Formula; Symmetry; Theory; Result
Cs2IrF6; P-3m1; r²SCAN; "electrons per atom (filled shells, Cs 5p) 6.0; band centre from the valence band top (filled shells, Cs 5p) -6.83 eV; electrons per atom (filled shells, Ir 5d) 6.4; band centre from the valence band top (filled shells, Ir 5d) -3.25 eV; electrons per atom (filled shells, F 2p) 5.6; band centre from the valence band top (filled shells, F 2p) -4.35 eV"
CuMg2Co3O8; R3m; r²SCAN+U shifted to the HSE06 gap; "calculated onset above band gap 0.25 eV; onset of direct absorption at 10 per μm 1.38 eV; direct absorption at 589 nm 40 per μm; efficiency of an ideal solar cell 0.5 μm thick by direct absorption 25.9 %"
AuSe4S2Cl2; P-1; r²SCAN+rVV10; "nearest neighbours (Se–S) 2.20 Å; nearest neighbours (Au–Cl) 2.44 Å"
Y2Pd4AlSn; P-3m1; r²SCAN; "permittivity at 633 nm (ε1) -6.4; permittivity at 633 nm (ε2) 6.6"